Calculated properties

compound & case & functional & remark & adsorption-induced vacuum level shift ΔE$_{vac}$ (relative to the surface without adsorbate) [eV] \\
\hline
β-Si$_3$N$_4$ (0001) with surface densities of 6.0 nm⁻² for NH$_2$ and 6.0 nm⁻² for NH & intact adsorbed Hf(NEt2)4, 0.67 nm⁻² coverage & r²SCAN on r²SCAN+rVV10 geometries & - & 0.04 \\
bare monoclinic HfO2(-111) & reacted CF2 (split into CF (on Hf and O) and F (on Hf)), coverage 0.76 per nm² & r²SCAN on r²SCAN+rVV10 geometries & other products may be lower & 0.44 \\